formula  symmetry  case  functional  remark  ΔEf [eV]
PrBa2SbO6  R-3  neutral Ba on the Pr site (Ba_Pr), 40-atom cell, from the pure elements  r2SCAN  -  2.65
lead tin sulfide Pb3SnS4  Pmn21  neutral Pb monovacancy (V_Pb) (site 1 of 2), 32-atom cell, from the pure elements  LDA  doubtful: it includes the strain energy of another functional's geometry  2.13
Ge5Si2  Imma  neutral Ge vacancy (site 1 of 3), 28-atom cell, Si-rich  r2SCAN+SOC  doubtful: a label or description may not fit the structure that was computed  2.81
IrCo6Ni  P-6m2  neutral Co vacancy (site 2 of 2), 24-atom cell, from the pure elements  PET-OMat-S (machine-learned potential)  -  1.73
W2Ru3Ir3  Pm  neutral W vacancy (site 1 of 2), 32-atom cell, from the pure elements  HSE06  doubtful: it includes the strain energy of another functional's geometry  5.50
intermetallic Mg5Sc6Al  Cmmm  neutral Sc monovacancy (V_Sc) (next to 1 Al, 7 Mg and 6 Sc), 36-atom cell, from the pure elements  r2SCAN+rVV10  doubtful: it includes the strain energy of another functional's geometry  1.69
scandium cobalt boride Sc2Co6B  Fm-3m  neutral B monovacancy (V_B), 36-atom cell, from the pure elements  MACE-MPA-0 (machine-learned potential)  -  2.06
zirconium tin telluride Zr3SnTe8  P63mc  neutral Zr self-interstitial (Zr_i), 24-atom cell, from the pure elements  vdW-DF-cx  doubtful: it includes the strain energy of another functional's geometry  -2.67
PbBa2B6O12  R-3  neutral O monovacancy (V_O) (next to 1 B), 42-atom cell, from the pure elements  HSE06  -  6.01
indium gallium aluminum antimonide InGa4AlSb6  Cm  neutral Ga monovacancy (V_Ga) (site 2 of 2), 36-atom cell, from the pure elements  PBEsol  doubtful  1.73
intermetallic Pd2AuAgSn4  P-3m1  neutral Au monovacancy (V_Au), 32-atom cell, from the pure elements  r2SCAN  -  1.07
PtTiS2Se2  Pm  neutral Pt monovacancy (V_Pt), 24-atom cell, from the pure elements  HSE06  doubtful: it includes the strain energy of another functional's geometry  2.76
molybdenum oxide MoO3  P1  neutral O monovacancy (V_O) (site 9 of 12), 32-atom cell, Mo-rich  PBEsol  -  0.84
InHf4GeN2  P-6m2  neutral N monovacancy (V_N), 32-atom cell, from the pure elements  vdW-DF3-opt2  doubtful: it includes the strain energy of another functional's geometry  4.35
potassium titanium tungsten nitride K2TiWN4  I-4  neutral Ti monovacancy (V_Ti), 40-atom cell, from the pure elements  vdW-DF2  doubtful: it includes the strain energy of another functional's geometry  11.26
intermetallic Nb2Mn3Rh  P63/mmc  neutral Nb on the Rh site (Nb_Rh), 36-atom cell, from the pure elements  r2SCAN+rVV10  -  1.72